{"formula": "orthorhombic PbHg2ZnTe2S2", "sg": "Pmm2, no. 25", "xc": "optB88-vdW", "remark": "doubtful: the cell and its end members may not have kept one structure", "energy of mixing from PbHg2ZnTe4 and PbHg2ZnS4 in the Pmm2 structure [meV/atom]": 60.16}